Simulation summary

Calculations on MeCp adsorbed on Si-terminated ZrSi2(021) (axes c < a < b) with rev-vdW-DF2 yield a total net Bader charge summed over the adsorbate atoms of -0.64 e, a ΔΦ upon adsorption (1 adsorbate per 0.92 nm²) of -0.65 eV and a largest harmonic frequency of the adsorbed species of 3120 cm^-1. Calculations on a Zn atom (bonded to 4 O at 1.91 to 2.14 Å) in amorphous InGaZnO4 (defect-free, quenched sample 1) with r²SCAN with semicore states (remark: such values missed their lab check; a learned potential made the glass) yield a zinc-67 quadrupolar coupling C_Q of 25.3 MHz. With binary-encounter-Bethe (BEB) theory on Hartree-Fock orbitals with an ωB97M-V threshold, we obtain for gaseous AlCl3(PMe3) (name: trichloro(trimethylphosphine)aluminium) (remark: not checked against measurements) an electron-impact total ionization cross section (TICS) at 12 eV of 0.363 Å², an electron-impact total ionization cross section (TICS) at 15 eV of 2.75 Å², an electron-impact total ionization cross section (TICS) at 20 eV of 8.18 Å², an electron-impact total ionization cross section (TICS) at 30 eV of 15.9 Å², an electron-impact total ionization cross section (TICS) at 50 eV of 22.1 Å² and an electron-impact total ionization cross section (TICS) at 70 eV of 23.2 Å². Calculations on the gas-phase reaction Ir(EtCp)(chd) → Ir(chd) + EtCp (chd: 1,3-cyclohexadiene) with ωB97M-V//PBE0-D3(BJ) (remark: not checked against measurements) yield a ΔrH(298 K) of 532.2 kJ/mol. With DD-PBE0 on HSE06 geometries, we obtain for B_C in 4H-silicon carbide (4H polytype, charge +1, spin 1, on the quasi-cubic site of C, about Cs symmetry, nucleus: Si with 4 C at 1.88 to 1.90 Å, 4.77 Å from the atom with the most spin, mean of 2 alike) (remark: the ground state is unsure; the isotropic part lacks core polarization) an isotropic ²⁹Si hyperfine parameter A_iso of 5.05 MHz and a silicon-29 dipolar hyperfine coupling constant (A∥ − A_iso)/2 of -1.69 MHz. Calculations on P6_3mc ZnO ((0001) film with εxx = εyy = -1% in the film plane, single domain) with r2SCAN (remark: not checked against measurements) yield an e33 of 1.15 C/m2, an e31 of -0.72 C/m2, an e15 of -0.54 C/m2 and an e31,eff of a substrate-clamped thin film of -1.28 C/m2. With r²SCAN with semicore states, we obtain for an O atom (bonded to 1 In and 2 Ga at 1.85 to 2.19 Å) in amorphous In-Ga-Zn-O (In:Ga:Zn = 4:2:3) (defect-free, melt-quenched sample 5) (remark: such values missed their lab check; a learned potential made the glass) a ¹⁷O C_Q of 4.79 MHz. With transition-state theory on r²SCAN+rVV10, we obtain for the reaction [C5H14NSi]* + GaCl3 → Cl* + [C5H14NSi]GaCl2* at a full inhibitor layer of (dimethylamino)trimethylsilane (bound by SiMe3(NMe2) → SiC5H14N* + ½ H2; 2.0 per nm²) on clean (110) facet of Mo (1.54 nm² surface unit cell, gas-phase pressure of 10 Pa) (remark: not checked against measurements; an upper limit; other bonds change too; with estimated vibrations) a log10 of the site-normalised net rate (s⁻¹) at 150 °C, parallel reactions not considered of 4.3, a log10 of the site-normalised net rate (s⁻¹) at 250 °C, parallel reactions not considered of 4.2 and a log10 of the site-normalised net rate (s⁻¹) at 350 °C, parallel reactions not considered of 4.2. Calculations on the reaction Ni(tmeda)Cl2(g) + 6 SiH3Cl(g) → NiSi2(s) + tmeda(g) + 4 SiCl2(g) + 9 H2(g) (tmeda: tetramethylethylenediamine) with ωB97M-V with measured sublimation enthalpies and rev-vdW-DF2's formation energy of the solid (remark: this method missed its lab check) yield a reaction enthalpy at 298 K of 3.80 eV. Calculations on Sn at the symmetric tilt GB in hcp Ru with boundary plane (11-21) and tilt axis [1-100] (dopant on Ru site, 4.77 dopant atoms/nm²) with r²SCAN + Landauer transport (remark: this method missed its lab check on pure metals' clean boundaries; the solute changed the boundary's structure; may not be converged) yield a solute-induced increase in specific grain boundary resistance of 0.309 fΩ m², a RA of 0.705 fΩ m², a mean probability of electron backscattering at the interface of 52.6 % and a ballistic Landauer conductance per unit area of 0.7454 ×10¹⁵ S/m². With RPBE, we obtain for S substituting for Ru at the coincidence interface of RuAl(110) with N-terminated TiN(111) (one solute atom per 1.64 nm², matched at 13:21 surface cells, rotated by 11.3°, TiN strained by 1.7% and -1.2%) (remark: not checked against measurements; an idealized interface, with no sites tried inside the TiN) a segregation energy at the most stable site, relative to a substitutional site in bulk RuAl (negative = favorable segregation) of -1.48 eV. Calculations on gallium phosphide (GaP) (F-43m) (under [110] uniaxial tensile stress) with r2SCAN yield a d(Ga–P) of the most stretched bond at tensile strain ε = 27.5% of 2.664 Å, a d(Ga–P) of the most stretched bond at tensile strain ε = 30% of 2.695 Å and a d(Ga–P) of the most stretched bond at tensile strain ε = 32.5% of 2.719 Å. With r2SCAN, we obtain for wurtzite AlN with Gd on 33.3% of the cation sites (stress-free, one quasi-random Al32Gd16N48 cell, single domain) (remark: not checked against measurements) an elastic stiffness C11 of 245 GPa, an elastic stiffness C12 of 124 GPa, an elastic stiffness C13 of 116 GPa, an elastic stiffness C33 of 237 GPa and an elastic stiffness C44 of 68 GPa. Calculations on the reaction CH2C* → CH2* + C* on Co/Si-terminated CoSi(100) with RPBE//rev-vdW-DF2 (remark: not checked against measurements; the surface itself rearranges) yield a ΔE of reaction with adsorbates at infinite separation of 1.17 eV. With HSE06 + transition-state theory with a kT/h prefactor, we obtain for ordinary oxygen site in the vicinity of the interface of amorphous HfO2 on amorphous InGa3Zn2O8 (2.0 Å into the amorphous HfO2 from interface 1, total charge +1, reaction: O-H → H on another O, sought towards the channel's middle) (remark: one path at one site in one model; the reactants have a lower arrangement; not checked against measurements) a lg(kf/s⁻¹), ZPE-corrected, at 125 °C of 10.0 and a lg(kf/s⁻¹), ZPE-corrected, at 400 °C of 11.4. Calculations on the gas-phase dissociation Ta(NEtMe)⁺ (rearranged) → Ta⁺ + NEtMe with ωB97M-V//ωB97X-D3(BJ) (remark: not checked against measurements; a ground state's spin is unsure; an atom's spin-orbit lowering may be too small) yield a dissociation energy at 0 K of 4.52 eV.